Calculated properties

Q: What does DFT-r2SCAN give for Ag3AuZn6 in P21/m?
A: The product of resistivity and electron mean free path along the least favourable axis is 12.9 ×10⁻¹⁶ Ω m².

Q: What does DFT-r2SCAN give for Zr3TiN in Pm-3m?
A: The Zr-site Vzz is -13.4 ×10²¹ V/m², the zirconium electric field gradient (EFG) asymmetry parameter is 0.00, the magnitude of CQ(Zr) is 57.1 MHz, the highest nuclear quadrupole resonance frequency of zirconium is 17.1 MHz, the Ti-site Vzz is 0.00 ×10²¹ V/m² and the N-site Vzz is 0.00 ×10²¹ V/m².

Task: estimate the r2SCAN+rVV10 result for Y6Ge3TeS2 in C2/m.
Answer: imaginary dielectric function ε2 (interband only) at 3 eV 8.4 and imaginary dielectric function ε2 (interband only) at 5 eV 7.8

Q: What does r2SCAN+rVV10 give for Sr2Ca2BiSbO in I4mm?
A: The electron DOS effective mass is 0.29 m₀, the CB effective density of states at 300 K is 3.9e+18 cm^-3, the energy separation between the two lowest conduction bands is 0.81 eV, the effective mass (holes) is 0.36 m₀, the hole density-of-states effective mass is 0.91 m₀ and the 300 K effective density of valence-band states NV is 2.2e+19 cm^-3.

Task: estimate the DFT-r2SCAN result for La2FeZnN in P4/mmm.
Answer: imaginary dielectric function ε2 (interband only) at 0.5 eV 66, imaginary dielectric function ε2 (interband only) at 0.75 eV 55, imaginary dielectric function ε2 (interband only) at 1 eV 36, imaginary dielectric function ε2 (interband only) at 1.25 eV 22, imaginary dielectric function ε2 (interband only) at 1.5 eV 23 and imaginary dielectric function ε2 (interband only) at 2 eV 13

Task: estimate the DFT-r2SCAN result for Ce3Ni2Sn7 in Cmmm.
Answer: mean atoms-in-molecules (AIM) basin volume for Ce 22.9 Å^3, mean atoms-in-molecules (AIM) basin volume for Ni 16.2 Å^3 and mean atoms-in-molecules (AIM) basin volume for Sn 27.0 Å^3

Task: estimate the r2SCAN + spin-orbit coupling result for cubic Ca2Sn in Fm-3m.
Answer: spin-splitting energy ΔE (VB) 0.00 meV, valence-band spin-splitting coefficient α 0.00 eV Å, spin splitting of the conduction band 0.00 meV and spin-splitting coefficient αCB 0.00 eV Å

Q: What does r2SCAN+rVV10 give for Rb2MnSe2 in Ibam?
A: The largest sphere-integrated spin magnetic moment is 4.19 Bohr magnetons.

Task: estimate the r2SCAN+rVV10 result for C7H8O4 in P21/c.
Answer: average net Bader charge per C atom 0.47 e, average net Bader charge per H atom 0.04 e and average net Bader charge per O atom -0.89 e

Q: What does DFT-r2SCAN give for Ti2O(PO4)2 in C2/m?
A: The stiffness matrix element C44 is 43.3 GPa, the stiffness matrix element C55 is 62.4 GPa, the stiffness matrix element C66 is 54.8 GPa, the stiffness matrix element C15 is 9.5 GPa, the stiffness matrix element C25 is -7.2 GPa and the stiffness matrix element C35 is 21.2 GPa.

Q: What does DFT-HSE06 give for C12H14Br2SiZr in C2/c?
A: The calculated smallest direct gap is 3.52 eV and the calculated fundamental gap including spin–orbit effects is 3.52 eV.

Task: estimate the r2SCAN+rVV10 shifted to the HSE06 gap result for Cs2Se4S in P-1.
Answer: n(0) 2.44, ε_inf 5.97, index of refraction n for 589 nm light 2.96, long-wavelength birefringence 0.802, Δn at 589 nm 1.751 and direct absorption edge (α = 1 μm⁻¹) 1.55 eV

Q: What does r2SCAN shifted to the HSE06 gap + spin-orbit coupling give for Mg2TaNi3Bi3 in Cc?
A: The calculated absorption threshold measured from the band-gap energy is 0.17 eV, the direct absorption edge (α = 10 μm⁻¹) is 0.78 eV, the α_direct at λ = 589 nm is 45 per μm and the ideal PCE at 0.5 μm absorber thickness (direct transitions only) is 9.6 %.

Task: estimate the DFT-r2SCAN result for YCuO3 in Pnma.
Answer: ΔE(VB1–VB2) 0.00 eV

Q: What does DFT-r2SCAN give for TiTaIn2 in P4/mmm?
A: The Drude plasma energy ħΩ_p is 3.43 eV, the rms band velocity at the Fermi level is 4.21 ×10⁵ m/s, the λ × ρ0 is 19.8 ×10⁻¹⁶ Ω m², the minimum unscreened plasma frequency is 2.53 eV, the largest principal plasma frequency is 3.80 eV and the best-axis ρλ is 16.8 ×10⁻¹⁶ Ω m².

Task: estimate the r2SCAN+rVV10 result for Fr2La6N2Te7 in C2/m.
Answer: Fr-site Vzz 12.1 ×10²¹ V/m², francium electric field gradient (EFG) asymmetry parameter 0.85, N-site Vzz -1.64 ×10²¹ V/m², nitrogen electric field gradient (EFG) asymmetry parameter 0.69, magnitude of CQ(N) 0.809 MHz and highest nuclear quadrupole resonance frequency of nitrogen 0.746 MHz